Computed values

Crystal & Space group & System & Functional & Young's modulus (at small strain) [GPa] \\
\hline
hexagonal Be & #194 & [2-1-10] tensile deformation with full transverse and shear relaxation & r2SCAN meta-GGA & 323 \\
tetragonal SnO2 & #136 & rutile-type, [001] uniaxial tension, all other stress components relaxed & r2SCAN meta-GGA & 330 \\